Computed values

Within harmonic transition-state theory on rev-vdW-DF2, the reaction Ru(MeCp)2* → Ru(cyclo[C(CH2)CHCHCHCH])(MeCp)* + H* on Ru(0001) precovered with 1.3 (MeCp) per nm² (1.59 nm² cell) (remark: this method missed its lab check on clean surfaces' barriers; may be too fast, as any rise to the separated fragments isn't counted) is found to have a log10 of the forward rate constant in s⁻¹ (200 °C) of 7.7, a log10 of the forward rate constant in s⁻¹ (300 °C) of 8.7 and a log10 of the forward rate constant in s⁻¹ (400 °C) of 9.4.

Within r2SCAN with semicore states, an O atom (bonded to 4 Zn at 1.95 to 1.99 Å) in non-crystalline Ga-Zn oxide of metal composition Ga:Zn = 1:5 (defect-free, quenched sample 4) (remark: such values missed their lab check; a learned potential made the glass) is found to have a quadrupole coupling C_Q of ¹⁷O of 1.22 MHz.

a substitutional fluorine impurity (F_O) in an amorphous oxide of In and Ga in the atomic ratio 1:2 (at an O site originally bonded to Ga at 1.87 Å, Ga at 1.88 Å, Ga at 2.04 Å) was studied in r2SCAN meta-GGA (remark: a learned potential made the glass; not checked against measurements; one site in one model; includes a lasting rearrangement of the glass), where its Fermi level, counted upwards from the conduction band minimum, at which the ion takes two electrons and parts into a neutral O vacancy and a distant ion (charge +1) equals 0.85 eV.

Within r2SCAN+rVV10, a 6-atom Mn cluster on CH3-terminated Si(111), with one CH3 per top-layer Si atom (lowest form found, unreacted with the surface) (remark: this method missed its lab check; may include a change of the surface itself; rests on an intact structure that is metastable against reacting with the surface; its magnetic state differs between methods) is found to have a binding energy per atom against free atoms (positive if bound) of 1.39 eV and an energy to split into adsorbed clusters of 3 and 3 atoms of 3.42 eV.

Within PBEsol ΔSCF on HSE06 geometries, an O atom (bonded to 1 Zn at 1.94 Å, 1 Ga at 1.99 Å and 1 In at 2.19 Å; 3.1 Å from the defect's centre; 2.7 Å into the amorphous In3GaZn2O8 from the interface) at an O vacancy with added N (charge -1; 0.1 Å into the amorphous In3GaZn2O8 from the interface) in a stack of non-crystalline Al2O3 layer over a non-crystalline In3GaZn2O8 underlayer (remark: atoms' shifts narrowly missed their lab check; one small model of the interface) is found to have a core-level O 1s binding-energy shift (relative to the same atom without the defect) of -0.28 eV, an initial-state part of the O 1s shift (relative to the same atom without the defect) of -0.18 eV and a final-state (screening) part of the O 1s shift (relative to the same atom without the defect) of -0.10 eV.

Within r2SCAN with semicore states, an O atom (bonded to 3 In at 2.01 to 2.07 Å) in In-Ga-Zn oxide (amorphous, 10:1:1 metal atomic ratio) (defect-free, quenched sample 7) (remark: such values missed their lab check; a learned potential made the glass) is found to have a quadrupole coupling C_Q of ¹⁷O of 5.52 MHz.

the reactant complex of the gas-phase oxygen transfer Ir(C2H4)(acac) + N2O → IrO(C2H4)(acac) + N2 (singlet; acac: acetylacetonate) was studied in PBE0-D3(BJ)//ωB97X-D3(BJ) (remark: not checked against measurements; strong spin-orbit coupling is left out), where its enthalpy at 298 K relative to the separated reactants equals -149.8 kJ/mol.

Interstitial Cl diffusion in HfB2 (P6/mmm) was studied in RPBE on rescaled r2SCAN geometries (remark: not checked against measurements), where its migration barrier for diffusion in three dimensions (without zero-point energy) equals 1.05 eV and its migration barrier for diffusion in three dimensions (with zero-point energy from r2SCAN) equals 1.02 eV.

A neutral N atom on Si's site in clean strained-Si (001) surface (2×1, +3.0% in-plane strain) (2.51 nm² cell) was studied in r2SCAN+rVV10 (remark: this method missed its lab check; a bare dimer is flat rather than buckled in some state; includes a rearrangement of the surface; its electronic state is in doubt; on this stretched face a flat dimer may be lower), where its segregation energy from the ninth atomic layer to the third atomic layer (between the dimer rows) (negative if favourable) equals 0.05 eV.

Within DFT (PBEsol), the Zn-decorated coherent Ir(111)/Ru(0001) interface (one solute atom per 0.77 nm², matched at 1:1 surface cells, rotated by 0°, Ru strained by 0.5% and 0.5%) (remark: not checked against measurements; an idealized interface, with no sites tried inside the Ru) is found to have a segregation energy from a substitutional site in bulk Ir (negative if bound) (most stable site) of -0.01 eV.

Pb at the Σ5 (210)[001] symmetric tilt grain boundary in bcc Mo (one solute atom per 0.89 nm²) was studied in RPBE (remark: only its sign in r2SCAN was checked against measurements), where its Rice-Wang change in the work of separation per solute atom (negative if embrittling) (solute left where the cleavage finds it) equals -1.94 eV.

Within r2SCAN meta-GGA, a near-interface V_P at the Al2O3/InP(001) interface, In-terminated (7.9 Å into the InP from interface 2, the lower cation-terminated (001) face of InP against Al2O3, at a site bonded to 4 In, Fermi level at the VBM of InP, against black P) (remark: one site in one model; not checked against measurements) is found to have a formation energy (charge +3) of 2.09 eV, a formation energy (charge +2) of 2.26 eV, a formation energy (charge +1) of 2.16 eV, a formation energy (charge 0) of 2.98 eV and a formation energy (charge -1) of 3.62 eV.